Calculated properties

| formula | symmetry | system | functional | remark | result |
|---|---|---|---|---|---|
| 4H-SiC | P63mc, no. 186 | As(Si)-Vac(C) complex, on the hexagonal site of Si and the quasi-cubic site of C, net spin 0 μB at charge +3 and 1 μB at charge +2 | HSE06 | the pair isn't bound at some charges; such values missed their lab check | emission linewidth at 0 K for electron capture by the +3 charge state 0.35 eV |
| diamond cubic Si | Fd-3m, no. 227 | B(Si)-Zn(Si) complex, net spin 0 μB at charge -1 and 1 μB at charge -2 | DD-r²SCAN | the pair isn't bound at some charges; such values missed their lab check | emission FWHM at 0 K for hole capture in charge state -2 0.11 eV |
| hexagonal La2O3 | - | Al(La), net spin 0 μB at charge 0 and 1 μB at charge -1 | HISS | depends on the cell's size; the host also self-traps holes; such values missed their lab check | emission FWHM at 0 K for hole capture in charge state -1 0.48 eV |
| monoclinic HfO2 | P21/c, no. 14 | Li(i), net spin 0 μB at charge +1 and 1 μB at charge 0 | r2SCAN | one charge is never the lowest (negative U); the host also self-traps holes; such values missed their lab check | emission FWHM at 0 K for hole capture in charge state 0 0.52 eV |
| β-Si3N4 | - | S(N), on the N site with 3 Si neighbours at a mean 1.73 Å, net spin 1 μB at charge 0 and 0 μB at charge -1 | HISS | one charge is never the lowest (negative U); such values missed their lab check | emission FWHM at 0 K for hole capture in charge state -1 0.65 eV |
| wurtzite AlN | - | Be(Al)-Vac(Al) complex, net spin 1 μB at charge -1 and 0 μB at charge -2 | DD-r²SCAN | the spin is unsure; may be a broken-symmetry spin state; the pair isn't bound at some charges; such values missed their lab check | emission linewidth at 0 K for electron capture by the -1 charge state 0.56 eV; emission FWHM at 0 K for hole capture in charge state -2 0.50 eV |
| cubic InP | F-43m, no. 216 | Vac(P), net spin 1 μB at charge 0 and 0 μB at charge -1 | HISS | one charge is never the lowest (negative U); such values missed their lab check | emission FWHM at 0 K for hole capture in charge state -1 0.16 eV |
| diamond-cubic Ge | Fd-3m | Ga on Ge's site next to a vacancy of Ge, net spin 0 μB at charge -1 and 1 μB at charge -2 | DD-r²SCAN | the spin is unsure; depends on the cell's size; such values missed their lab check | emission linewidth at 0 K for electron capture by the -1 charge state 0.04 eV; emission FWHM at 0 K for hole capture in charge state -2 0.03 eV |
| wurtzite GaN | P63mc | Au on Ga's site, net spin 3 μB at charge +1 and 2 μB at charge 0 | DD-r²SCAN | such values missed their lab check | emission linewidth at 0 K for electron capture by the +1 charge state 0.30 eV; emission FWHM at 0 K for hole capture in charge state 0 0.33 eV |
| monoclinic ZrO2 | P21/c, no. 14 | Re(Zr), net spin 1 μB at charge +2 and 2 μB at charge +1 | HSE06 | the host also self-traps holes; such values missed their lab check | emission FWHM at 0 K for hole capture in charge state +1 0.51 eV |
| zincblende Si0.5Ge0.5 | - | Fe(Si), an ordered alloy, net spin 5 μB at charge -1 and 4 μB at charge -2 | HSE06 | such values missed their lab check | emission linewidth at 0 K for electron capture by the -1 charge state 0.07 eV; emission FWHM at 0 K for hole capture in charge state -2 0.07 eV |
| ordered Hf0.5Zr0.5O2 | Pc, no. 7 | W(Hf), net spin 1 μB at charge +1 and 2 μB at charge 0 | r2SCAN | such values missed their lab check | emission linewidth at 0 K for electron capture by the +1 charge state 0.52 eV |
| monoclinic Ga2O3 | - | Vac(Ga), on the Ga site with 4 O neighbours at a mean 1.84 Å, net spin 2 μB at charge -1 and 1 μB at charge -2, in a metastable form at charge -1 | HSE06 | one charge is never the lowest (negative U); such values missed their lab check | emission linewidth at 0 K for electron capture by the -1 charge state 0.59 eV |
| alpha-quartz SiO2 | - | Pt(i), net spin 1 μB at charge +1 and 0 μB at charge 0 | DD-r²SCAN | such values missed their lab check | emission linewidth at 0 K for electron capture by the +1 charge state 0.53 eV; emission FWHM at 0 K for hole capture in charge state 0 0.55 eV |
| zinc-blende GaAs | F-43m | vacancy of As, net spin 0 μB at charge +3 and 1 μB at charge +2 | DD-r²SCAN | one charge is never the lowest (negative U); such values missed their lab check | emission linewidth at 0 K for electron capture by the +3 charge state 0.13 eV |
| sapphire (Al2O3) | - | Ru(Al), net spin 1 μB at charge 0 and 0 μB at charge -1 | DD-r²SCAN | such values missed their lab check | emission linewidth at 0 K for electron capture by the 0 charge state 0.73 eV; emission FWHM at 0 K for hole capture in charge state -1 0.75 eV |
| zinc-blende GaP | F-43m | Ru on Ga's site, net spin 1 μB at charge 0 and 2 μB at charge -1 | HSE06 | the spin is unsure; such values missed their lab check | emission linewidth at 0 K for electron capture by the 0 charge state 0.15 eV; emission FWHM at 0 K for hole capture in charge state -1 0.15 eV |
| cubic BAs | F-43m | vacancy of B, net spin 3 μB at charge 0 and 2 μB at charge -1 | r2SCAN | the spin is unsure; such values missed their lab check | emission linewidth at 0 K for electron capture by the 0 charge state 0.05 eV; emission FWHM at 0 K for hole capture in charge state -1 0.11 eV |